Calculations on SrSn2Ge2 in P-3m1 with HSE12s+SOC yield a calculated band gap of 0.00 eV.
Calculations on Ti2V6C4AsP3 in No. 8 with PET-OMat-S (machine-learned potential) yield an average volume per atom of 11.7 Å³ per atom.
Calculations on neutral C_Si in TaSiC2 in No. 115 (supercell size: 32 atoms, reference: pure elements) with r2SCAN yield a defect formation energy of 4.76 eV.
Calculations on RuOsPO5 in No. 15 with PBEsol yield a N(E) within ~0.4 eV of E_F of 0.193 states/eV per atom and an energy of mixing ΔE_mix (reference states: Os2PO5 and Ru2PO5, both in space group I41/amd) of -6.278 meV per atom.
With PBEsol, we obtain for neutral O_i in TiNbV in No. 129 (supercell size: 24 atoms, reference: pure elements) a defect formation energy of -2.95 eV.
Calculations on Ca8Rh in Fm-3m with HSE06 (remark: doubtful) yield a N(E) within ~0.2 eV of E_F of 0.607 states/eV per atom.
With r²SCAN+rVV10, we obtain for LaCo2Zn5 in No. 71 an average volume per atom of 15.8 Å³ per atom.
Calculations on LaZn2GaAl in No. 44 with HSE06 yield a N(E) within ~0.2 eV of E_F of 0.243 states/eV per atom.
Calculations on MgAgSn in No. 216 with PET-MAD-S 1.6 (machine-learned potential) yield a longitudinal sound speed in the polycrystalline material of 3.875 km s⁻¹, a polycrystalline transverse sound velocity of 1.960 km s⁻¹ and an elastic-constant Debye temperature T_D of 231.1 K.
Calculations on neutral Cu_Si (site 1 of 4) in La2NiCuSi4 in No. 38 (cell size N_atoms = 32) with HSE06 yield a N(E) within ~0.4 eV of E_F of 0.282 states/eV per atom.
With HSE06, we obtain for a (10-10) thin film of MgAl2B6 (~14 Å thick ({11-20} of the parent hexagonal lattice)) a N(E) within ~0.2 eV of E_F of 0.132 states/eV per atom.
With HSE06, we obtain for Te_Se in bismuth oxyselenide (Bi2O2Se) in No. 139 (1/5 substitution) a calculated widest band gap in the vicinity of the Fermi level of 0.954 eV and a calculated HOMO-LUMO gap of 0.954 eV.